Q: What does r2SCAN give for Pt substituting for Ge in α-cristobalite GeO2 [P41212] (1 in 8)?
A: The M<sub>tot</sub> per cell is 2 Bohr magnetons and the highest spin moment of any atom is 0.780 Bohr magnetons.

Q: What does r2SCAN+rVV10 give for Pt substituting for Ir in IrCoCu2Al6 [P3m1] (1 in 4)?
A: The substitutional energy is -0.31 eV.

Q: What does HISS give for a monoclinic Ti<sub>2</sub>TaMo<sub>6</sub>(100) slab [No. 12] (slab thickness = 7.7 Å)?
A: The near-Fermi-level density of states (DOS, window half-width ≈ 0.2 eV) is 0.699 states/eV per atom.

Q: What does PBEsol+DMFT give for a rhombohedral Ru<sub>4</sub>Co(0001) slab [No. 166] (slab thickness = 10.6 Å)?
A: The largest paramagnetic-state d-shell local moment at long times is 0.525 Bohr magnetons, the largest instantaneous d-shell magnetic moment is 1.607 Bohr magnetons and the quasiparticle mass enhancement is 1.418.

Task: estimate the PBEsol result for monoclinic Sr<sub>3</sub>Zn<sub>2</sub>Sn<sub>2</sub> [No. 12].
Answer: near-Fermi-level density of states (DOS, window half-width ≈ 0.4 eV) 0.509 states/eV per atom

Task: estimate the HSE06 result for neutral nitrogen on the arsenic site (NAs) (site 2 of 3) in rhombohedral Ga<sub>8</sub>NAs<sub>7</sub> [No. 146] (calculated in a cell of 32 atoms).
Answer: calculated energy separation between the highest filled and lowest empty states 0.052 eV

Q: What does r2SCAN+D3(BJ)-ATM give for a neutral Hf-on-Al antisite in HfAuAl [F-43m] (48-atom cell, from the pure elements)?
A: The E<sub>form</sub> is 3.02 eV.

Task: estimate the HSEsol result for a neutral selenium monovacancy (VSe) (site 7 of 10) in triclinic Nb<sub>3</sub>Se<sub>5</sub> [No. 1] (calculated in a cell of 48 atoms).
Answer: calculated energy separation between the highest filled and lowest empty states 0.022 eV

Q: What does HSE06 give for substitutional nickel on the palladium site (NiPd) in orthorhombic Pd<sub>2</sub>B [No. 58] (12.5% Ni doping)?
A: The near-Fermi-level density of states (DOS, window half-width ≈ 0.4 eV) is 0.214 states/eV per atom.

Task: estimate the HSE06 result for SrLaO4 [C2/m].
Answer: calculated bandgap energy 0.00 eV

Task: estimate the rev-vdW-DF2 result for rhombohedral Zr<sub>4</sub>SO<sub>3</sub>H<sub>4</sub>Br<sub>4</sub> [No. 160].
Answer: heat of formation -1.74 eV/atom

Q: What does WC give for monoclinic Tl<sub>2</sub>ZrCl<sub>4</sub>Br<sub>2</sub> [No. 12]?
A: The bulk modulus is 14 GPa.

Q: What does r2SCAN give for Y substituting for Zr (site 2 of 2) in D024 ZrPt3 [P63/mmc] (1 in 8)?
A: The unit-cell edge length a is 5.704 angstrom, the c-axis length is 9.305 angstrom, the average of the 12 shortest interatomic distances from the doping site is 2.880 angstrom and the volume change per atom is 0.661 %.

Task: estimate the HSE06 result for monoclinic In<sub>2</sub>GaAlTe<sub>4</sub> [No. 5].
Answer: calculated direct band gap 1.168 eV and hole effective mass (harmonic mean over directions) 0.665 m0

Task: estimate the PBEsol result for a cubic Rb<sub>2</sub>PdF<sub>6</sub>(111) slab [No. 225] (slab thickness = 4.9 Å).
Answer: VBM depth below vacuum 6.81 eV

Task: estimate the GAM result for a tetragonal WRuNi<sub>2</sub>(100) slab [No. 119] (slab thickness = 3.7 Å).
Answer: near-Fermi-level density of states (DOS, window half-width ≈ 0.2 eV) 1.303 states/eV per atom